Computed values

With r2SCAN, we obtain for Au$_4$Sc$_3$Zn$_2$ (C2/m, #12) a Sc 3d orbital occupancy per atom of 2.0, an occupied Sc 3d band centre relative to E$_F$ of -2.43 eV, an Au 5d orbital occupancy per atom of 9.6, an occupied Au 5d band centre relative to E$_F$ of -5.17 eV, a Zn 3d orbital occupancy per atom of 10 and an occupied Zn 3d band centre relative to E$_F$ of -7.60 eV.
With r²SCAN+rVV10, we obtain for Bi$_4$Pd$_2$Pt (C2/m, #12) a Bi 6p orbital occupancy per atom of 3.1 and an occupied Bi 6p band centre relative to E$_F$ of -3.22 eV.
With r²SCAN+rVV10, we obtain for C7H8BBrO3 (P-1) an O 2p orbital occupancy per atom of 4.7, a DOS-weighted average of E − E$_{VBM}$ over occupied O 2p states of -4.74 eV, a Br 4p orbital occupancy per atom of 5.0 and a DOS-weighted average of E − E$_{VBM}$ over occupied Br 4p states of -2.50 eV.
Calculations on Ba$_6$NP$_3$ (R-3, #148) with r²SCAN+rVV10 yield a Ba 5p orbital occupancy per atom of 6.0, a DOS-weighted average of E − E$_{VBM}$ over occupied Ba 5p states of -12.92 eV, a P 3p orbital occupancy per atom of 4.8, a DOS-weighted average of E − E$_{VBM}$ over occupied P 3p states of -0.83 eV, a N 2p orbital occupancy per atom of 4.8 and a DOS-weighted average of E − E$_{VBM}$ over occupied N 2p states of -0.53 eV.
Calculations on AgCa$_2$Sb (Fm-3m, #225) with r²SCAN+rVV10 yield an Ag 4d orbital occupancy per atom of 9.9, an occupied Ag 4d band centre relative to E$_F$ of -5.39 eV, a Sb 5s orbital occupancy per atom of 1.8, an occupied Sb 5s band centre relative to E$_F$ of -10.00 eV, a Sb 5p orbital occupancy per atom of 4.7 and an occupied Sb 5p band centre relative to E$_F$ of -3.10 eV.
With r²SCAN+rVV10, we obtain for C$_{16}$H$_7$CuN$_9$ (P-1, #2) a H 1s orbital occupancy per atom of 0.6 and a DOS-weighted average of E − E$_{VBM}$ over occupied H 1s states of -6.95 eV.
With r2SCAN, we obtain for Ca$_3$Sr$_2$Zn$_4$ (P2$_1$/c, #14) a Zn 3d orbital occupancy per atom of 10 and an occupied Zn 3d band centre relative to E$_F$ of -7.31 eV.
With r2SCAN, we obtain for HKO$_6$PV (Pbca, #61) a K 3p orbital occupancy per atom of 6.0, a DOS-weighted average of E − E$_{VBM}$ over occupied K 3p states of -10.67 eV, a V 3d orbital occupancy per atom of 2.9, a DOS-weighted average of E − E$_{VBM}$ over occupied V 3d states of -3.22 eV, a H 1s orbital occupancy per atom of 0.4 and a DOS-weighted average of E − E$_{VBM}$ over occupied H 1s states of -7.53 eV.
Calculations on PtRh$_5$V$_2$ (Amm2, #38) with r2SCAN yield a V 3d orbital occupancy per atom of 3.8, an occupied V 3d band centre relative to E$_F$ of -2.35 eV, a Rh 4d orbital occupancy per atom of 8.2, an occupied Rh 4d band centre relative to E$_F$ of -3.24 eV, a Pt 5d orbital occupancy per atom of 8.8 and an occupied Pt 5d band centre relative to E$_F$ of -4.42 eV.
With r2SCAN, we obtain for La2Ni9Zn (Cmmm) a Zn 3d orbital occupancy per atom of 9.9 and an occupied Zn 3d band centre relative to E$_F$ of -7.35 eV.
With r2SCAN, we obtain for AcCoGeH (P4/nmm, #129) an Ac 6d orbital occupancy per atom of 2.1, an occupied Ac 6d band centre relative to E$_F$ of -3.29 eV, an Ac 5f orbital occupancy per atom of 0.4, an occupied Ac 5f band centre relative to E$_F$ of -3.01 eV, a Co 3d orbital occupancy per atom of 7.9 and an occupied Co 3d band centre relative to E$_F$ of -1.93 eV.
Calculations on MnSc$_4$Zn$_3$ (P4/mmm, #123) with r2SCAN yield a Sc 3d orbital occupancy per atom of 2.1, an occupied Sc 3d band centre relative to E$_F$ of -1.49 eV, a Mn 3d orbital occupancy per atom of 5.6, an occupied Mn 3d band centre relative to E$_F$ of -2.97 eV, a Zn 3d orbital occupancy per atom of 9.9 and an occupied Zn 3d band centre relative to E$_F$ of -7.20 eV.
With r²SCAN+rVV10, we obtain for Cl$_6$FrK$_5$ (C2/m, #12) a K 3p orbital occupancy per atom of 6.0, a DOS-weighted average of E − E$_{VBM}$ over occupied K 3p states of -11.02 eV, a Cl 3p orbital occupancy per atom of 5.8 and a DOS-weighted average of E − E$_{VBM}$ over occupied Cl 3p states of -0.49 eV.
Calculations on Fe$_4$Pd$_{15}$Te (P4/mmm, #123) with r2SCAN yield a Te 5p orbital occupancy per atom of 3.9 and an occupied Te 5p band centre relative to E$_F$ of -5.14 eV.
With r2SCAN, we obtain for AcGaO$_8$P$_2$ (P-3, #147) an Ac 5f orbital occupancy per atom of 0.4, a DOS-weighted average of E − E$_{VBM}$ over occupied Ac 5f states of -2.33 eV, a P 3p orbital occupancy per atom of 1.0, a DOS-weighted average of E − E$_{VBM}$ over occupied P 3p states of -4.82 eV, an O 2p orbital occupancy per atom of 4.9 and a DOS-weighted average of E − E$_{VBM}$ over occupied O 2p states of -2.50 eV.
With r2SCAN, we obtain for Au$_3$Ca$_4$Si (Pmm2, #25) an Au 5d orbital occupancy per atom of 9.8, an occupied Au 5d band centre relative to E$_F$ of -4.82 eV, a Si 3p orbital occupancy per atom of 3.9 and an occupied Si 3p band centre relative to E$_F$ of -1.85 eV.